* Rh2Si (space group Pnma), Sn substituting for Si, 1 in 8: r2SCAN density of states within about 0.4 eV of the Fermi level 0.646 states/eV per atom